Calculated properties

When a neutral vacancy on the Ag sublattice (site 5 of 7) in Ag14 Au1 Zn1 (Amm2, orthorhombic) (32-atom cell, chemical potentials of the pure elements) is calculated with MACE-MPA-0 (machine-learned potential), the ΔEf is 0.74 eV. We ran HSE06 on a neutral vacancy on the O sublattice in Cu1 O1 Y3 (Cmcm, orthorhombic) (30-atom cell, chemical potentials of the pure elements) (remark: doubtful: it includes the strain energy of another functional's geometry) and found that its ΔEf is 6.20 eV.